* ordered Sc0.5Al0.5N [R-3m], -2.4% biaxial strain in the (0001) plane: SevenNet-l3i5 (machine-learned potential) total energy per atom referenced to zero strain 17.80 meV/atom, ⟨σ∥⟩ (tension positive) -12.43 GPa
* Li2ZnCdAs2 [P-4m2]: GGA-PBEsol shear sound speed (polycrystalline) 2.707 km/s, Debye temperature (elastic) 337.1 K